First-principles data

- amorphous gallium zinc oxide with an atomic Ga:Zn ratio of 1:2, O atom (bonded to 1 Ga and 2 Zn; 3.38 Å from the defect) at an O vacancy (charge +2; the missing O was bonded to 4 Zn; nearest metals Zn at 2.4 Å, Zn at 2.5 Å, Zn at 2.7 Å, Zn at 2.8 Å and Zn at 3.2 Å): HSE06 on r2SCAN geometries (remark: such values missed their lab check; a learned potential made the glass) ¹⁷O C_Q 5.10 MHz
- substitutional Al on an Zr site near the amorphous ZrO$_2$/amorphous Al$_2$O$_3$ interface, within a-ZrO$_2$, 1.3 Å beyond interface 1, first shell of 7 O: HSE06 hybrid DFT (remark: one site in one model; involves a charge at which the stack's own anions bond to each other; not converged with the cell's size; this method missed its lab check) effective correlation energy U for defect charge q = +1 1.36 eV, effective correlation energy U for defect charge q = 0 -1.43 eV
- surface-chlorinated monoclinic HfO$_2$(-111) (Cl coverage: 9.2 atoms/nm²), ligand transfer Cl* + H(Me2amd) → Me2amd* + HCl (Me2amd = N,N'-dimethylacetamidinate), which hands Me2amd to a top Hf atom (originally bonded to 4 O and 3 Cl), 1.31 nm² slab cell: r2SCAN+rVV10 (remark: includes the strain of a crowded layer) ΔZPE of adsorption before reaction 0.04 eV
- amorphous Al2O3 with 7.2 OH per nm², N atom (bonded to 2 C and Mo) of intact adsorbed Mo(NtBu)2(NMe2)2, coverage 0.45 per nm²: r2SCAN ΔSCF on r2SCAN+rVV10 geometries (remark: its lab check passed, but had no case like this; one small patch, and a learned potential made the glass; the surface is metastable, as it has a lower form; at best metastable, as a reacted form is lower; a bond of the surface opens) N 1s core-level binding energy (CLBE, from the surface's pre-adsorption vacuum level, aligned to one measured peak) 403.62 eV
- Zr at the Cu/rock-salt TaN coincidence interface (Cu(111) ∥ TaN(111), Ta-terminated), 0.72 nm² of interface per solute atom, surface cell ratio 13:9, relative rotation 13.9°, residual TaN strain -2.3% / -2.3%: DFT (PBEsol) (remark: the same calculation in r2SCAN missed its lab check; an idealized interface, with no sites tried inside the TaN; the partner has distorted; the conductor would break within itself first) effect of solute on work of separation, per solute atom, Rice-Wang (positive = cohesion-enhancing, negative = embrittling), TaN-side fracture surface carrying the solute 0.08 eV
- F-terminated Si$_{0.5}$Ge$_{0.5}$(100)-(2×1) surface with one F per dimer atom, etch step F(g) → F (on its neighbour Si), with none of the surface's bonds parted (the first reaction of F• near the Ge-Si back bond of (*Ge)(*Si)GeF2; once the site has reacted with 1 F2), near the site: one Si atom starts bonded to Si at 2.34, Si at 2.36, Si at 2.38, Ge at 2.40 Å, 1.22 nm² cell: rev-vdW-DF2//r2SCAN+rVV10 (remark: not checked against measurements; its electronic state is in doubt; one random arrangement of the alloy) reaction energy relative to the separated reactants -3.48 eV
- reaction Si2Cl6* → 2 SiCl3* on Si-terminated IrSi(011) (axes b < a < c) precovered with 19.1 Ir per nm², slab cell with a surface area of 1.57 nm²: rev-vdW-DF2 (remark: this method missed its lab check on clean surfaces' barriers; the surface itself rearranges; DFT didn't follow the whole path; the saddle is mainly another motion than the bond's breaking) E$_a$ from the adsorbed reactant 0.66 eV
- a free-standing (100) film of 6 cation layers cut from polar orthorhombic (Pca21) ZrO2, polar axis c, 1×2 cell, bare, doped with 2 Nd for Zr and 1 O vacancy per 51 Å² cell, dopants in the second cation layer: r2SCAN+rVV10 (remark: not checked against measurements; the k-mesh can miss a band edge; 4f levels left out) ionisation potential of the dopant-side surface 6.91 eV, ionization potential on the side away from the dopants 7.58 eV, surface electron affinity on the side of the slab closer to the dopants 3.20 eV, EA (far face) 3.87 eV, calculated VBM–CBM gap (counting any surface states) 3.7 eV
- non-crystalline In–Ga–Zn oxide with [In]:[Ga]:[Zn] = 2:1:2, In atom (bonded to 5 O at 2.05 to 2.29 Å), quenched sample no. 5, free of defects: r2SCAN meta-GGA (remark: such values missed their lab check, which had only other elements; a learned potential made the glass) quadrupole coupling constant C_Q of ¹¹⁵In 225 MHz, η (EFG) 0.17
- clean Pt(111), C atom (bonded to 3 H and C; C-C 1.49 Å) of intact adsorbed acetylacetone (enol), adsorbed at an areal density of 0.94/nm²: PBEsol ΔSCF on r2SCAN+rVV10 geometries (remark: its lab check passed, but had no case like this) BE(C 1s) relative to the Fermi edge with single-line experimental calibration 284.43 eV
- ZrHfO$_4$ (Pc), Y incorporated on the Hf sublattice complexed with a vacancy on the O sublattice, polar orthorhombic phase, Hf and Zr in alternate (001) planes, charge 0, spin 1/2, on the O site with 2 Hf and 1 Zr at a mean 2.11 Å, about C1 symmetry, nucleus: Hf with 6 O at 2.02 to 2.22 Å, 3.6 Å from the atom with the most spin: r2SCAN on HSE06 geometries Voronoi spin population of the atom 0.144 electrons
- a-InGaZnO$_4$ cooled at a rate of 270 × 10¹² K/s, O atom (neighbours Ga at 1.90 Å (which has 5 O), Ga at 2.04 Å (5 O), In at 2.12 Å (6 O), In at 2.30 Å (6 O)), quenched, defect-free, sample ID 7, 1 eV broadening applied, energy calibrant: measured ZnO peak: r2SCAN with half a core hole (remark: such values missed their lab check; a learned potential made the glass) X-ray absorption onset E$_{onset}$ at the O K edge (0.25 Mb criterion) 532.19 eV, O K-edge XAS intensity-weighted average energy (IWAE, 528–548 eV) 539.14 eV, energy of the 1st of 3 peaks in the oxygen K-edge X-ray absorption spectrum 534.7 eV, O K-edge photoabsorption peak location (no. 2 of 3) 537.5 eV, O K-edge absorption peak energy (3rd of 3 peaks) 540.7 eV